First-principles data

- Nb₂Fe₃Co (#166), Pt-on-Co substitution, substitution level 1/4: PBEsol density of states within about 0.4 eV of the Fermi level 1.273 states/eV per atom, spin polarisation near the Fermi level 1.62 %, net spin moment of the cell 11.62 μB, largest spin moment on one atom 1.167 μB
- Ta4Cu3 (P6/mmm): r²SCAN density of states within about 0.4 eV of the Fermi level 0.774 states/eV per atom, shear modulus (Hill average) 94.22 GPa, Young's modulus (Hill average) 244.3 GPa, elastic constant C11 333.3 GPa, elastic constant C12 149.6 GPa, elastic constant C13 109.3 GPa
- ZrNbAlC (#186), Ta-on-Nb substitution, substitution level 1/8: rev-vdW-DF2 density of states within about 0.4 eV of the Fermi level 0.355 states/eV per atom
- NbPt₆Ga (#123), neutral Pt vacancy defect (next to 4 Ga and 8 Pt), 32-atom supercell: MS-B86bl density of states within about 0.4 eV of the Fermi level 0.442 states/eV per atom
- Ta₈Ag (#139): HSE06 density of states within about 0.4 eV of the Fermi level 0.693 states/eV per atom
- Zr₃Pd₂In (#123): rMS-RPBEl density of states within about 0.4 eV of the Fermi level 0.891 states/eV per atom
- MgVGaO4 (Imma): optPBE-vdW density of states within about 0.4 eV of the Fermi level 0.356 states/eV per atom, spin polarisation near the Fermi level 95.35 %, largest spin moment on one atom 1.795 μB
- spinel MgV2O4 (Fd-3m), Ru substituting for Mg, 1 in 4: LDA (remark: not the ground state; doubtful) density of states within about 0.4 eV of the Fermi level 0.750 states/eV per atom, spin polarisation near the Fermi level 63.43 %, net spin moment of the cell 10.95 μB, largest spin moment on one atom 2.030 μB